DFT results

Formula & Space group & Case & Functional & Remark & Result \\
\hline
ilmenite-type ZnGeO$_{3}$ & R$\bar{3}$ & - & PBE+D3(BJ) & doubtful: it includes the strain energy of another functional's geometry & ΔH$_{f}$ -1.62 eV atom⁻¹ \\
YNi$_{2}$B$_{2}$C & I4/mmm & point defect Mn$_\text{Ni}$, 25% Mn doping & PW91 & - & density of states N(E) averaged over approximately E$_{F}$ ± 0.4 eV 0.433 states/eV per atom; spin polarisation of the electronic states near the Fermi level -36.71 %; M$_{tot}$ per cell 1.385 Bohr magnetons; largest local spin magnetic moment μ$_{spin}$ 1.543 Bohr magnetons \\
CdAs & - & (010)-oriented slab, ≈8-Å-thick layer & HSE & - & calculated lowest direct bandgap 1.278 eV \\
hexagonal-diamond Ge(10$\bar{1}$1) slab & P6$_{3}$/mmc & H-terminated 17.1 Å slab & MS2 & doubtful: it includes the strain energy of another functional's geometry & surface energy γ relative to the bulk crystal and gas-phase H$_{2}$ 0.311 J m⁻² \\